DFT results

transition state of the gas-phase ligand metathesis of InH(CH3)2 with SiH4 yielding InH2(CH3) and SiH3CH3, singlet path; ωB97X-D3(BJ); modulus of the imaginary frequency ω‡: 464 cm-1; r(In–Si) for the extra bond linking the two reactants: 2.82 Å; Mayer bond order of the extra indium–silicon bond connecting the two reactant fragments: 0.26; Σq_Hirshfeld (atoms of reactant 1): 0.10 e
hydroxylated monoclinic HfO2(001) with 7.6 bridging OH/nm², reaction O-H* + Ta(NtBu)(NEt2)3 → O-Ta(NtBu)(NEt2)2* + HNEt2 (first ligand exchange), 1.06 nm² cell; ωB97M-V//r2SCAN+rVV10 (remark: r2SCAN+rVV10 missed its lab check on barriers; a lower path may exist; the path ends above the lowest product, and the step's own rise may be far lower); overall activation energy, largest rise from any state to a later one, with desorption included: 1.30 eV
cubic Y2O3 (Ia-3), interstitial Ni; HSE06 hybrid DFT; shortest Ni–O bond length, q = +3: 1.94 Å; shortest Ni–O bond length, q = +2: 2.14 Å; shortest Ni–O bond length, q = +1: 1.89 Å; shortest Ni–O bond length, q = 0: 1.81 Å; shortest Ni–O bond length, q = -1: 1.81 Å; shortest Ni–O bond length, q = -2: 1.81 Å
amorphous Ga2O3, H atom (neighbours Ga at 1.67 Å (which has 4 O), Ga at 1.89 Å (4 O); nearest O at 2.44 and 2.48 Å) at an O vacancy holding one H (charge -1; as H on metal; the missing O was bonded to 3 Ga; nearest metals Ga at 1.9 Å, Ga at 2.0 Å, Ga at 2.2 Å, Ga at 3.0 Å and Ga at 3.2 Å); r2SCAN meta-GGA (remark: such values missed their lab check, which had only other elements; a learned potential made the glass; metals trap two of the electrons); C_Q(²H): 0.065 MHz; EFG asymmetry parameter η: 0.23